Computed values

Task: estimate the r²SCAN+rVV10 result for monoclinic PbReO<sub>4</sub>F in C2/m, no. 12.
Answer: hole mass (at 3° from [101]) 1.4 m_e, hole mass (along b) 2.0 m_e and hole mass (at 13° from [10−1]) 2.2 m_e

Q: What does r²SCAN+rVV10 give for orthorhombic AlSbO<sub>3</sub> in P2<sub>1</sub>2<sub>1</sub>2<sub>1</sub>, no. 19?
A: The hole mass (along b) is 3.1 m_e, the hole mass (along c) is 4.6 m_e and the hole mass (along a) is 19 m_e.